* an antiparallel bilayer of PtS2 midway between AbC AcB and AbC BaC stacking, under a vertical pressure of 1 GPa, sites lettered from the bottom, anions in capitals: rev-vdW-DF2 (remark: not checked against measurements; sensitive to the choice of valence shells) energy (enthalpy) measured from the AbC AcB registry 34.49 meV per unit cell, spacing of the atomic planes bounding the van der Waals gap 2.799 Å
* SnSe2/SnSe2 bilayer in AbC CbA registry with the top layer rotated in plane by 180°, out-of-plane pressure of 1 GPa, stacking labeled bottom to top, anions in uppercase: rev-vdW-DF2 (remark: not checked against measurements; sensitive to the choice of valence shells) energy (enthalpy) measured from the AbC AcB registry 178.61 meV per unit cell, spacing of the atomic planes bounding the van der Waals gap 3.616 Å
* SnS2/SnS2 bilayer in AbC CbA registry with the top layer rotated in plane by 180°, out-of-plane pressure of 1 GPa, stacking labeled bottom to top, anions in uppercase: optB86b-vdW (remark: not checked against measurements; sensitive to the choice of valence shells) energy (enthalpy) measured from the AbC AcB registry 136.25 meV per unit cell, spacing of the atomic planes bounding the van der Waals gap 3.515 Å
* ZrSe2/ZrSe2 bilayer in AbC CbA registry with the top layer rotated in plane by 180°, out-of-plane pressure of 1 GPa, stacking labeled bottom to top, anions in uppercase: LDA (remark: not checked against measurements; rough, as the gap is nearly or fully closed) energy (enthalpy) measured from the AbC AcB registry 93.61 meV per unit cell, spacing of the atomic planes bounding the van der Waals gap 3.287 Å
* antiparallel bilayer PtSe2 halfway between the AbC AcB and AbC BaC stackings, out-of-plane pressure of 4 GPa, stacking labeled bottom to top, anions in uppercase: HSE06-D3(BJ) on r2SCAN+rVV10 geometries (remark: not checked against measurements; sensitive to the layer spacing, which this method didn't relax) energy (enthalpy) measured from the AbC AcB registry 81.69 meV per unit cell